compound, symmetry, case, functional, result
FH₂La, "P6/mmm, No. 191", -0.8% uniaxial deformation along [112̄0], GGA-PBEsol, "strain energy 0.428 meV per atom; uniaxial stress (+ tensile, − compressive) -0.797 GPa"
ScGaO3, R32, +1.2% biaxial strain in the (0001) plane, GGA-PBE, strain energy 3.539 meV per atom; half-trace of the in-plane stress tensor (compression negative) 4.242 GPa
zhangpeishanite (BaClF), -, "(001)-plane biaxial strain: +2.4%, cell clamped out of plane", GGA-PBE, strain energy 6.289 meV per atom; half-trace of the in-plane stress tensor (compression negative) 1.924 GPa
Na2TaNbO6, R3, +0.5% uniaxial strain along [0001], GGA-PBE, "strain energy 0.124 meV per atom; uniaxial stress (+ tensile, − compressive) 0.835 GPa"